{"compound": "ZrSi2/ZnSe (110) interface", "method": "DFT-r2SCAN", "γ_int [J/m2]": 0.39}
{"compound": "ScIr2/α-Ga2O3 (11-20) interface", "method": "DFT-r2SCAN", "γ_int [J/m2]": -1.42}
{"compound": "ZrCr2/InP (100) interface", "method": "DFT-r2SCAN", "γ_int [J/m2]": -0.56}
{"compound": "InBi on 4H-SiC(000-1)", "method": "DFT-r2SCAN", "γ_int [J/m2]": 2.13}
{"compound": "Ru2Si/ZnO (000-1) interface", "method": "DFT-r2SCAN", "γ_int [J/m2]": -0.30}
{"compound": "ErAu/Ge (110) interface", "method": "DFT-r2SCAN", "γ_int [J/m2]": 0.33}
{"compound": "ZrAg on Si(110)", "method": "DFT-r2SCAN", "γ_int [J/m2]": -0.23}
{"compound": "La5Si3/Si (111) interface", "method": "DFT-r2SCAN", "γ_int [J/m2]": 0.15}
{"compound": "Pt on β-Ga2O3(-201)", "method": "DFT-r2SCAN", "γ_int [J/m2]": 2.10}
{"compound": "ScGa/O-terminated diamond (100) interface", "method": "DFT-r2SCAN", "γ_int [J/m2]": -4.71}
{"compound": "ScNiSi on Si(001)", "method": "DFT-r2SCAN", "γ_int [J/m2]": 0.90}
{"compound": "Mo3Si on AlGaAs2(001)", "method": "DFT-r2SCAN", "γ_int [J/m2]": 1.40}
{"compound": "Ti2Pd on AlGaN2(0001)", "method": "DFT-r2SCAN", "γ_int [J/m2]": -0.84}
{"compound": "Pd2B/c-BN (001) interface", "method": "DFT-r2SCAN", "γ_int [J/m2]": 4.39}
{"compound": "PtGe2/AlGaSb2 (001) interface", "method": "DFT-r2SCAN", "γ_int [J/m2]": 0.28}
{"compound": "LaB6/6H-SiC (000-1) interface", "method": "DFT-r2SCAN", "γ_int [J/m2]": 2.70}